Calculated properties

crystal & symmetry & method & average distance from the Ti site to its 8 nearest neighbors [Å] \\
\hline
monoclinic TiNbMo$_{2}$ & C2/m & DFT (PBEsol) & 2.741 \\
CaTiCd4Sb4 & P2/m & DFT (PBEsol) & 3.041 \\
monoclinic TiReSe$_{4}$ & P2$_{1}$/m & PBE+D3(BJ) & 2.731 \\
monoclinic TiSnP$_{2}$I$_{2}$ & Pm & PBE+D3(BJ) & 2.788 \\